Task: estimate the hybrid DFT (HSE06) result for Cd on Al's site in wurtzite AlN (P63mc) (charge +1, spin 1, about C1 symmetry, nucleus: Al with 4 N at 1.87 to 1.89 Å, 1.89 Å from the atom with the most spin, the higher in isotropic coupling's size of 2 such).
Answer: aluminum-27 nuclear quadrupole coupling eQV_zz/h 4.36 MHz, η_EFG 0.72, atomic spin population (Voronoi partitioning) -0.002 electrons, s-projected spin magnetization within the atom's PAW sphere -0.003 electrons, integrated p spin density inside the atomic PAW sphere -0.003 electrons and d-projected spin magnetization within the atom's PAW sphere 0.005 electrons

Task: estimate the DD-PBE0 on HSE06 geometries result for Cl substituting for O next to Mg substituting for Al in alpha-Al2O3 (#167) (charge +1, spin 1/2, about C1 symmetry, nucleus: Al with 6 O at 1.86 to 1.96 Å, 1.96 Å from the atom with the most spin) (remark: this charge is never the stable one).
Answer: aluminum-27 nuclear quadrupole coupling eQV_zz/h 4.20 MHz and atomic spin population (Voronoi partitioning) -0.005 electrons